Calculated properties

ωB97X-D3(BJ) gives the bimolecular gas-phase exchange TiBr4 + SiH2Cl2 → TiBr3Cl + SiH2BrCl a S(TS) − S(separated reactants) at 298 K and 1 bar on the singlet spin surface of -164.6 J/(mol K) and a zero-point energy correction to the activation enthalpy from separated reactants (singlet pathway) of 2.6 kJ/mol.

ωB97X-D3(BJ) gives the gas-phase protolysis RhCp(CO)2 + HI → RhI(CO)2 + CpH a S(TS) − S(separated reactants) at 298 K and 1 bar on the singlet spin surface of -150.1 J/(mol K) and a zero-point energy correction to the activation enthalpy from separated reactants (singlet pathway) of -1.2 kJ/mol.

ωB97X-D3(BJ) gives the gas-phase reaction SiCl(CH3)3 + N2H4 → Si(CH3)3(NHNH2) + HCl a S(TS) − S(separated reactants) at 298 K and 1 bar on the singlet spin surface of -172.2 J/(mol K) and a zero-point energy correction to the activation enthalpy from separated reactants (singlet pathway) of 10.8 kJ/mol.

ωB97X-D3(BJ) gives the gas-phase protolysis CoCp(CO)2 + HI → CoI(CO)2 + CpH an entropy of activation along the spin-triplet route from free reactants at 298 K (1 bar standard state) of -118.3 J/(mol K) and a zero-point energy contribution to the activation enthalpy relative to the separated reactants on the triplet pathway of -12.2 kJ/mol.

ωB97X-D3(BJ) gives the gas-phase reaction Ru(EtCp)(dmpd) + Si(NH2)4 → Ru(NHSi(NH2)3)(dmpd) + EtCpH (second reactant: a molecular model of an amino group; surface modeled: silicon nitride; EtCpH: 1-ethylcyclopentadiene, dmpd: 2,4-dimethylpentadienyl) (remark: another of the model's groups binds in the highest saddle, which may lie too low) a S(TS) − S(separated reactants) at 298 K and 1 bar on the singlet spin surface of -201.7 J/(mol K) and a zero-point energy correction to the activation enthalpy from separated reactants (singlet pathway) of -5.6 kJ/mol.

ωB97X-D3(BJ) predicts that the gas-phase abstraction Ti(N(CH3)2)4 + CH3 → Ti(CH3NCH2)(N(CH3)2)3 + CH4 has an entropy of activation at 298 K and 1 bar (doublet pathway, from separated reactants) of -124.4 J/(mol K) and a zero-point energy correction to the activation enthalpy from separated reactants (doublet pathway) of -2.6 kJ/mol.

ωB97X-D3(BJ) predicts that the gas-phase reaction MoO2Cl2 + HCOOH → MoO2(HCOO)Cl + HCl has a S(TS) − S(separated reactants) at 298 K and 1 bar on the singlet spin surface of -170.8 J/(mol K) and a zero-point energy correction to the activation enthalpy from separated reactants (singlet pathway) of -6.6 kJ/mol.

ωB97X-D3(BJ) gives the gas-phase ligand exchange Ru(C2H5)Cp(CO)2 + Si2H6 → RuHCp(CO)2 + CH3CH2SiH2SiH3 a S(TS) − S(separated reactants) at 298 K and 1 bar on the singlet spin surface of -175.2 J/(mol K) and a zero-point energy correction to the activation enthalpy from separated reactants (singlet pathway) of 2.4 kJ/mol.

ωB97X-D3(BJ) predicts that the gas-phase protolysis HfCl4 + N2H4 → Hf(NH2NH)Cl3 + HCl has a S(TS) − S(separated reactants) at 298 K and 1 bar on the singlet spin surface of -151.7 J/(mol K) and a zero-point energy correction to the activation enthalpy from separated reactants (singlet pathway) of -6.7 kJ/mol.

ωB97X-D3(BJ) gives the gas-phase protolysis Pt(CH3)2(cod) + HCl → Pt(CH3)(cod)Cl + CH4 (cod: 1,5-cyclooctadiene) a S(TS) − S(separated reactants) at 298 K and 1 bar on the singlet spin surface of -146.1 J/(mol K) and a zero-point energy correction to the activation enthalpy from separated reactants (singlet pathway) of 1.9 kJ/mol.

ωB97X-D3(BJ) predicts that the gas-phase reaction WCl5 + Si(OCH3)(OSiH3)3 → W(CH3O)Cl4 + SiCl(OSiH3)3 (second reactant: a molecular model of a methoxy group; surface modeled: silica) has an entropy of activation at 298 K and 1 bar (doublet pathway, from separated reactants) of -244.2 J/(mol K) and a zero-point energy correction to the activation enthalpy from separated reactants (doublet pathway) of 7.3 kJ/mol.

ωB97X-D3(BJ) predicts that the gas-phase ligand exchange Co(CH2CHCH2)(CO)3 + SiH3N(CH3)2 → Co(N(CH3)2)(CO)3 + SiH3CH2CHCH2 has an entropy of activation along the spin-triplet route from free reactants at 298 K (1 bar standard state) of -163.9 J/(mol K) and a zero-point energy contribution to the activation enthalpy relative to the separated reactants on the triplet pathway of -6.9 kJ/mol.

ωB97X-D3(BJ) gives the gas-phase reaction Hf(CH3O)3Cp + cyclo[NHSiH2NHSiH2] → Hf(cyclo[NSiH2NHSiH2])(CH3O)3 + CpH (second reactant: a molecular model of a silazane ring of two Si; surface modeled: silicon nitride) (remark: a structure keeps a stray imaginary mode) a S(TS) − S(separated reactants) at 298 K and 1 bar on the singlet spin surface of -182.0 J/(mol K) and a zero-point energy correction to the activation enthalpy from separated reactants (singlet pathway) of -8.8 kJ/mol.

ωB97X-D3(BJ) predicts that the gas-phase oxidative addition Rh(C2H4)Cp + NH3 → RhH(C2H4)(NH2)Cp has a S(TS) − S(separated reactants) at 298 K and 1 bar on the singlet spin surface of -154.0 J/(mol K) and a zero-point energy correction to the activation enthalpy from separated reactants (singlet pathway) of 0.9 kJ/mol.

ωB97X-D3(BJ) predicts that the gas-phase reaction MoH2Cp2 + HOSiH2OSiH2OH → MoH(OSiH2OSiH2OH)Cp2 + H2 (path: proton relay through the neighboring OH; second reactant: a molecular model of a pair of neighbouring silanols; surface modeled: silica) has a S(TS) − S(separated reactants) at 298 K and 1 bar on the singlet spin surface of -200.4 J/(mol K) and a zero-point energy correction to the activation enthalpy from separated reactants (singlet pathway) of -3.8 kJ/mol.

ωB97X-D3(BJ) predicts that the gas-phase reaction MoCl5 + Si(OH)(OSiH3)3 → Mo(OSi(OSiH3)3)Cl4 + HCl (second reactant: a molecular model of a lone silanol; surface modeled: silica) has an entropy of activation at 298 K and 1 bar (doublet pathway, from separated reactants) of -220.6 J/(mol K) and a zero-point energy correction to the activation enthalpy from separated reactants (doublet pathway) of -7.8 kJ/mol.